First-principles data

reaction TiCpCl3* + Si* → TiCpCl2* + SiCl* on Si/Ti-terminated Ti5Si3(0001) by harmonic transition-state theory on rev-vdW-DF2 (remark: this method missed its lab check on barriers; the program warned about an electronic state; an adsorbate's ring lies on the surface, and has nearly left its metal) -> log10 of the backward rate constant in s⁻¹ (300 °C, per site at unit coverages) -11.3
unimolecular gas-phase decomposition of Mn(CF3)(CO)4 to Mn(CO)4 + CF3 by B2GP-PLYP-D3(BJ)//ωB97X-D3(BJ) (remark: not checked against measurements; a ground state's spin is unsure; spin-contaminated) -> bond dissociation energy at 0 K 2.91 eV
inward diffusion of S at the Si-terminated hexagonal MoSi2(10-11) surface, 1.4 S atoms/nm², from its most stable site on the surface to that up to 2.15 Å deep by r²SCAN+rVV10 + harmonic transition-state theory on rescaled rev-vdW-DF2 geometries and vibrations (remark: not checked against measurements; the saddle leads to a state with a displaced host atom) -> log10 of the rate constant in s⁻¹ (200 °C) -47.9, log10 of the rate constant in s⁻¹ (300 °C) -37.4, log10 of the rate constant in s⁻¹ (400 °C) -29.9
rutile SnO2 (P42/mnm), In on Sn's site next to Nb on Sn's site, charge +1, spin 1/2, about Cs symmetry by r²SCAN on HSE06 geometries -> net spin on all the In atoms -0.01 electrons, net spin on all the Nb atoms 0.00 electrons, net spin on all the O atoms 1.03 electrons, net spin on all the Sn atoms -0.03 electrons
HCOOH adsorbed on Ir(111) precovered with 2.9 PF3 per nm², 1.03 nm² cell by RPBE//rev-vdW-DF2 (remark: the same calculation in rev-vdW-DF2 missed its lab check on clean surfaces) -> adsorption energy (negative if bound) 0.02 eV, change in adsorption energy from the clean surface (positive if weaker) 0.08 eV
gaseous BH3(PMe3), name: trihydrido(trimethylphosphine)boron by binary-encounter-Bethe (BEB) theory on G0W0 levels//ωB97X-D3(BJ) (remark: not checked against measurements) -> total electron-impact ionization cross section at 100 eV 15.8 Å², total electron-impact ionization cross section at 200 eV 12.1 Å², total electron-impact ionization cross section at 500 eV 6.90 Å², total electron-impact ionization cross section at 1000 eV 4.14 Å²
SiO2 on (111)-oriented Si, O atom (bonded to 2 Si at 1.62 to 1.63 Å with an angle of 168°; 2.2 Å from the defect's centre; 3.1 Å into the amorphous SiO2 from the interface) at an O vacancy (charge 0; 1.0 Å into the amorphous SiO2 from the interface) in a stack by PBEsol ΔSCF on HSE06 geometries (remark: atoms' shifts narrowly missed their lab check; one small model of the interface) -> core-level O 1s binding-energy shift (relative to the same atom without the defect) -0.24 eV, initial-state part of the O 1s shift (relative to the same atom without the defect) 0.13 eV, final-state (screening) part of the O 1s shift (relative to the same atom without the defect) -0.37 eV
monoclinic HfO2 (P21/c), Fe on Hf's site by DD-RSH-CAM (remark: this method missed its lab check on levels) -> emission width at 300 K (hole capture at charge -2) 0.70 eV
the gas-phase reaction Mo(N(CH3)2)4 + C6H5OH → Mo(OC6H5)(N(CH3)2)3 + HN(CH3)2, second reactant: a molecular model of a phenolic hydroxyl; surface modeled: an oxidised carbon mask, or a resist by PW6B95-D3(BJ)//ωB97X-D3(BJ) (remark: not checked against measurements) -> reaction enthalpy at 298 K -29.4 kJ/mol
layer of (001)-oriented m-HfO2 with an amorphous SiO2 underlayer, Hf atom (bonded to 6 O at 1.93 to 2.23 Å and 1 H at 2.10 Å; bonded to the added H; 1.3 Å into the monoclinic HfO2 from the interface) at interstitial H (charge -1; 0.5 Å into the amorphous SiO2 from the interface) in a stack by PBEsol ΔSCF on HSE06 geometries (remark: atoms' shifts narrowly missed their lab check; one small model of the interface; the frozen core made Hf's shifts 21% too large in test molecules) -> core-level Hf 4f binding-energy shift (relative to the mean line inside the monoclinic HfO2 without the defect) -0.47 eV, initial-state part of the Hf 4f shift (relative to the mean line inside the monoclinic HfO2 without the defect) -0.53 eV, final-state (screening) part of the Hf 4f shift (relative to the mean line inside the monoclinic HfO2 without the defect) 0.06 eV
amorphous In-Ga-Zn oxide (In:Ga:Zn = 2:1:3), Zn atom (bonded to 4 O; 3.69 Å from the defect) at interstitial H (charge -1; as H on metal; nearest metals In at 1.8 Å, Zn at 2.4 Å, Zn at 2.5 Å, In at 2.8 Å and Zn at 3.0 Å) by r2SCAN meta-GGA (remark: such values missed their lab check; a learned potential made the glass; usually not the lowest form at this charge) -> quadrupole coupling C_Q of ⁶⁷Zn -26.6 MHz, field-gradient asymmetry η 0.77
organosilicate glass (SiCOH) with CH2 as a quarter of its bridges (modelled as Si32C16O48H32), reaction Si-C + H2S → Si-SH + H-C of one molecule with one Si-C bond, at one 1.85 Å bond picked as typical, with the attacked Si bonded to 2 O and 2 C, and the leaving C to 2 H and 2 Si at angles of 110°, 110° and 111° to the bond by transition-state theory on r²SCAN+rVV10 (remark: not checked against measurements; the glass is a bond-switching model; no tunnelling or back reaction) -> log10 of the prefactor in s⁻¹ (including the zero-point term, 900 °C) 11.6
C2H5 on Rh(111) precovered with C5HF6O2 (hfac) at 1.3 per nm², 1.57 nm² cell, hfac: hexafluoroacetylacetonate by r²SCAN+rVV10//rev-vdW-DF2 (remark: the same calculation in rev-vdW-DF2 missed its lab check on clean surfaces; the slab's lower magnetic state isn't used) -> formation energy (against CH4(g) and H2(g)) 0.76 eV
baddeleyite (ZrO2), complex of a vacant O site and La substituting for Zr, charge -2, spin 1/2, on the O site with 3 Zr at a mean 2.09 Å, about C1 symmetry, nucleus: Zr with 6 O at 2.16 to 2.46 Å, with the most spin by HSE06 hybrid DFT (remark: not checked against measurements) -> quadrupole coupling eQVzz/h of ⁹¹Zr -35.8 MHz, field-gradient asymmetry η 0.30
β-Ga2O3 (C2/m), W on Ga's site, charge 0, spin 3/2, on the Ga site with 6 O at a mean 2.00 Å, about Cs symmetry, nucleus: W with 6 O at 2.07 to 2.14 Å, part of the defect and with the most spin by DD-PBE0 on HSE06 geometries (remark: transition-metal guests' couplings missed their lab check; much of the isotropic part may be the PAW potential's error; the PAW potential made test molecules' isotropic parts too large; the orbital term is left out, and may be large; the isotropic part lacks core polarization) -> isotropic ¹⁸³W hyperfine coupling a -185 MHz
S-covered Si(100) at 3.4 S atoms/nm², starting from the clean p(2×2) buckled-dimer surface, reaction S(g) → S(surface), 1.18 nm² cell by HSE06//r²SCAN+rVV10 (remark: r2SCAN+rVV10 missed its lab check on metals; a rebuilt layer, which a real surface needn't reach) -> mean reaction energy (from zero up to this coverage) -4.62 eV
oxidation of the Ge–Si bond in the SiGe cluster model Ge(SiH3)(OH)2-SiH3 by H2SO5 in aqueous solution, 3 further explicit waters, etchant at 1 mol/L, its parts already together, multistep oxidation by PBE0-D3(BJ)/SMD//B3LYP-D4 (remark: this method missed its lab check) -> Gibbs energy of the reactant complex relative to the separated reactants (25 °C) -6.4 kJ/mol
individual O atom on the (110) surface of Al by RPBE (remark: the same calculation in r2SCAN+rVV10 missed its lab check on barriers) -> hopping diffusion barrier in the easiest direction 0.778 eV
ZrC (Fm-3m), Ag diffusion via vacancies, on Zr's site, paired with a vacancy of Zr by r2SCAN meta-GGA -> Bader charge of Ag (in the lowest state) 0.05 e, magnetic moment of Ag (in the lowest state) 0 μB, relaxation volume (in the lowest state) -1.4 Å³, shortest Ag-C distance (in the lowest state) 2.37 Å
elementary step *SiHCl → *SiH + *Cl on the Si/Ti-terminated (131) facet of TiSi2 (C54 structure, a < b < c) by harmonic transition-state theory on optB88-vdW//rev-vdW-DF2 (remark: the same calculation in rev-vdW-DF2 missed its lab check on barriers; the saddle has no imaginary mode on a rigid slab) -> log10 of the forward rate constant in s⁻¹ (200 °C) 12.4, log10 of the forward rate constant in s⁻¹ (300 °C) 12.4, log10 of the forward rate constant in s⁻¹ (400 °C) 12.4, log10 of the backward rate constant in s⁻¹ (300 °C, per site at unit coverages) 6.0
initially bare Au(111), after adsorbing 3.4 Cl per nm², removal of one surface atom as AuCl(g), 0.87 nm² cell by r²SCAN+rVV10 (remark: not checked against measurements; an upper bound) -> removal energy (at the easiest site found, with any ligands taken from the surface) 3.79 eV
alpha-quartz SiO2 (P3221), Ag on Si's site, net spin 2 μB at charge +1 and 1 μB at charge 0 by r2SCAN meta-GGA (remark: the same atoms are lower as another defect; one charge would lose its carrier to a band; such barriers missed their lab check, and real ones can be far lower) -> classical capture barrier from the configuration-coordinate curves (hole capture at charge 0) 0.14 eV
initially clean InP(110) after adsorption of 8.2 I atoms per nm², 1.47 nm² cell by r²SCAN+rVV10 (remark: a rebuilt layer, which a real surface needn't reach; from a provisional projection) -> mean I-In ICOHP (added I bonded to 1 In) -4.96 eV, mean I-In bond order ICOBI (added I bonded to 1 In) 0.93
interstitial H near the interface of SiO2 on relaxed Si0.25Ge0.75(001), 2.8 Å into the amorphous SiO2 from interface 2, bonded to 1 Ge at charge +1, bonded to 1 H at charge -1 by HISS (remark: one site in one model; the defect moves or rebonds away from this site; the same calculation in HSE06 missed its lab check) -> transition level above valence band of Si0.25Ge0.75 (0/-1) 0.55 eV